* Zr2Ti2GeSi (P4mm), +2% biaxial strain in the (001) plane: AM05 mean density of states in a window of roughly ±0.2 eV centred on E<sub>F</sub> 0.884 states/eV per atom, strain energy 11.81 meV/atom, mean biaxial stress (tension positive) 5.124 GPa